{"formula": "Pnma PdGe(011) on R-3m RbDyO2(0001)", "xc": "r2SCAN+rVV10 with HSE06 band edges", "remark": "this method failed a lab check: a barrier's change between two metals on one substrate; 4f levels left out", "Schottky barrier to the conduction band [eV]": 4.31, "Schottky barrier to the valence band [eV]": 0.72}
{"formula": "SiO2/SiGe3 stack", "xc": "r2SCAN with hybrid band edges", "remark": "a learned potential made the glass; this method failed its lab check", "barrier height for electrons going from SiGe3 to SiO2 [eV]": 3.938, "barrier height for holes going from SiGe3 to SiO2 [eV]": 5.075}
{"formula": "GaAs(110) covered by ScIr", "xc": "r2SCAN with HSE06 band edges", "remark": "this method failed its lab check", "Schottky barrier to the conduction band [eV]": 0.40, "Schottky barrier to the valence band [eV]": 0.83}
{"formula": "Nb2O5/4H-SiC stack", "xc": "r2SCAN with hybrid band edges", "remark": "a learned potential made the glass; this method failed a lab check: barrier for electrons", "barrier height for electrons going from 4H-SiC to Nb2O5 [eV]": -0.182}
{"formula": "SiGe(110) covered by GdB6", "xc": "r2SCAN with HSE06 band edges", "remark": "this method failed its lab check; 4f levels left out", "Schottky barrier to the conduction band [eV]": 0.56, "Schottky barrier to the valence band [eV]": 0.48}
{"formula": "Fe2B(001) contact to MgI2(0001)", "xc": "r2SCAN+rVV10 with HSE06 band edges", "remark": "this method failed a lab check: a barrier's change between two metals on one substrate", "Schottky barrier to the conduction band [eV]": 2.62, "Schottky barrier to the valence band [eV]": 1.52}
{"formula": "MnIr(101) contact to FeF2(101)", "xc": "r2SCAN+rVV10 with HSE06 band edges", "remark": "this method failed a lab check: a barrier's change between two metals on one substrate", "Schottky barrier to the conduction band [eV]": 2.08, "Schottky barrier to the valence band [eV]": 1.63}
{"formula": "Ti3AlC2(0001) contact to Sr2PdO3(001)", "xc": "r2SCAN+rVV10 with HSE06 band edges", "remark": "this method failed a lab check: a barrier's change between two metals on one substrate", "Schottky barrier to the conduction band [eV]": 0.95, "Schottky barrier to the valence band [eV]": 1.08}
{"formula": "Co(0001)/SrMoO4(001) (scheelite structure) stack", "xc": "r2SCAN+rVV10 with HSE06 band edges", "Schottky barrier to the conduction band [eV]": 0.94}
{"formula": "Ti3AlN(100) contact to NaMgAs(001)", "xc": "r2SCAN+rVV10 with HSE06 band edges", "remark": "this method failed a lab check: a barrier's change between two metals on one substrate", "Schottky barrier to the conduction band [eV]": 0.31, "Schottky barrier to the valence band [eV]": 1.45}
{"formula": "SrTl(110) contact to ScPtSb(110)", "xc": "r2SCAN+rVV10 with HSE06 band edges", "remark": "this method failed a lab check: a barrier's change between two metals on one substrate", "Schottky barrier to the conduction band [eV]": 0.85, "Schottky barrier to the valence band [eV]": -0.08}
{"formula": "3C-SiC(001) covered by MoN", "xc": "r2SCAN with HSE06 band edges", "remark": "this method failed its lab check", "Schottky barrier to the conduction band [eV]": -0.03, "Schottky barrier to the valence band [eV]": 2.25}
{"formula": "LaZn(100) contact to AgYTe2(001)", "xc": "r2SCAN+rVV10 with HSE06 band edges", "remark": "this method failed a lab check: a barrier's change between two metals on one substrate", "Schottky barrier to the conduction band [eV]": 0.24, "Schottky barrier to the valence band [eV]": 1.20}
{"formula": "Pm-3m AuZn(111) on P63/mmc BN(0001)", "xc": "r2SCAN+rVV10 with HSE06 band edges", "remark": "this method failed a lab check: a barrier's change between two metals on one substrate", "Schottky barrier to the conduction band [eV]": 2.64, "Schottky barrier to the valence band [eV]": 2.87}
{"formula": "Hf3Si2 on Si(001), with segregated B", "xc": "r2SCAN with HSE06 band edges", "remark": "this method failed its lab check", "Schottky barrier to the conduction band [eV]": 0.27, "Schottky barrier to the valence band [eV]": 0.85}
{"formula": "InGaAs2(001) covered by VNi2Ga", "xc": "r2SCAN with HSE06 band edges", "remark": "this method failed its lab check", "Schottky barrier to the conduction band [eV]": -0.45, "Schottky barrier to the valence band [eV]": 0.97}
{"formula": "TbN0.14O1.29/Si3Ge stack", "xc": "r2SCAN with hybrid band edges", "remark": "a learned potential made the glass; this method failed its lab check; 4f levels left out", "barrier height for electrons going from Si3Ge to TbN0.14O1.29 [eV]": 1.836, "barrier height for holes going from Si3Ge to TbN0.14O1.29 [eV]": 1.381}
{"formula": "BeTe(110) covered by Os", "xc": "r2SCAN with HSE06 band edges", "remark": "this method failed a lab check: a barrier's change between two contacts on one III–V crystal; this method failed a lab check: a barrier's change between two nitrides or other such compounds on Si or Ge", "Schottky barrier to the conduction band [eV]": 1.46, "Schottky barrier to the valence band [eV]": 0.95}
{"formula": "LaRh2(110) contact to cubic CdSe(110)", "xc": "r2SCAN+rVV10 with HSE06 band edges", "remark": "this method failed a lab check: a barrier's change between two metals on one substrate", "Schottky barrier to the conduction band [eV]": -0.31, "Schottky barrier to the valence band [eV]": 1.70}
{"formula": "Bi(0001)/CaF2(111) (fluorite structure) stack", "xc": "r2SCAN+rVV10 with HSE06 band edges", "Schottky barrier to the conduction band [eV]": 3.90}
{"formula": "SiGe(001) covered by Cd", "xc": "r2SCAN with HSE06 band edges", "remark": "this method failed a lab check: a barrier's change between two contacts on one III–V crystal; this method failed a lab check: a barrier's change between two nitrides or other such compounds on Si or Ge", "Schottky barrier to the conduction band [eV]": 0.93, "Schottky barrier to the valence band [eV]": 0.11}
{"formula": "TiAl3(101) contact to MgI2(0001)", "xc": "r2SCAN+rVV10 with HSE06 band edges", "remark": "this method failed a lab check: a barrier's change between two metals on one substrate", "Schottky barrier to the conduction band [eV]": 1.15, "Schottky barrier to the valence band [eV]": 2.98}
{"formula": "Zr0.6Y0.4O1.8/GaN stack", "xc": "r2SCAN with hybrid band edges", "remark": "a learned potential made the glass; this method failed a lab check: barrier for electrons", "barrier height for electrons going from GaN to Zr0.6Y0.4O1.8 [eV]": 1.385}
{"formula": "Ag3Sn(001) contact to BaSiF6(11-20)", "xc": "r2SCAN+rVV10 with HSE06 band edges", "remark": "this method failed a lab check: a barrier's change between two metals on one substrate", "Schottky barrier to the conduction band [eV]": 4.14, "Schottky barrier to the valence band [eV]": 6.17}
{"formula": "Rh(111)/SrO-terminated SrTiO3(001) (cubic perovskite structure) stack", "xc": "r2SCAN+rVV10 with HSE06 band edges", "Schottky barrier to the conduction band [eV]": 1.38}
{"formula": "AlGaN2(0001) covered by RuO2", "xc": "r2SCAN with HSE06 band edges", "remark": "this method failed its lab check", "Schottky barrier to the conduction band [eV]": 2.00, "Schottky barrier to the valence band [eV]": 2.18}
{"formula": "Ru(10-11) contact to CaCl2(010)", "xc": "r2SCAN+rVV10 with HSE06 band edges", "remark": "this method failed a lab check: a barrier's change between two metals on one substrate", "Schottky barrier to the conduction band [eV]": 3.26, "Schottky barrier to the valence band [eV]": 3.78}
{"formula": "Mg0.6Hf0.4O1.4/SiGe stack", "xc": "r2SCAN with hybrid band edges", "remark": "a learned potential made the glass; this method failed its lab check", "barrier height for electrons going from SiGe to Mg0.6Hf0.4O1.4 [eV]": 1.997, "barrier height for holes going from SiGe to Mg0.6Hf0.4O1.4 [eV]": 3.338}
{"formula": "Cu3Au(111)/Hf-terminated SrHfO3(010) (orthorhombic perovskite structure) stack", "xc": "r2SCAN+rVV10 with HSE06 band edges", "Schottky barrier to the conduction band [eV]": 2.72}
{"formula": "Si(001) covered by ScNi5", "xc": "r2SCAN with HSE06 band edges", "remark": "this method failed its lab check", "Schottky barrier to the conduction band [eV]": 0.27, "Schottky barrier to the valence band [eV]": 0.85}
{"formula": "Rh(111) on KCl(001) (rock salt structure)", "xc": "r2SCAN+rVV10 with HSE06 band edges", "Schottky barrier to the conduction band [eV]": 2.86}
{"formula": "Pd3S(001) contact to CuBS2(110)", "xc": "r2SCAN+rVV10 with HSE06 band edges", "remark": "this method failed a lab check: a barrier's change between two metals on one substrate", "Schottky barrier to the conduction band [eV]": 1.53, "Schottky barrier to the valence band [eV]": 1.20}